Simulation summary

compound, case, functional, remark, result
amorphous In-Ga oxide (In:Ga = 1:1), "O atom (bonded to 2 In and 1 Ga; 2.29 Å from the defect) at an O vacancy holding two H (charge +2; as one H on metal and a hydroxyl; the missing O was bonded to 3 Ga; nearest metals Ga at 1.9 Å, Ga at 2.0 Å, Ga at 2.4 Å, In at 3.3 Å and Ga at 3.3 Å)", LAK on r2SCAN geometries, such values missed their lab check; a learned potential made the glass, ¹⁷O quadrupole coupling C_Q (eQV_zz/h) -3.30 MHz
"amorphous multicomponent oxide with In, Ga and Zn cations in a mole ratio of 3:2:1", "O atom (bonded to 1 In, 1 Ga and 1 Zn; 2.46 Å from the defect) at an O vacancy (charge +2; the missing O was bonded to 1 In, 2 Ga and 1 Zn; nearest metals In at 2.3 Å, Ga at 2.3 Å, Ga at 2.4 Å, Zn at 2.9 Å and Ga at 3.0 Å)", r2SCAN, such values missed their lab check; a learned potential made the glass, ¹⁷O quadrupole coupling C_Q (eQV_zz/h) 5.25 MHz; ηQ 0.42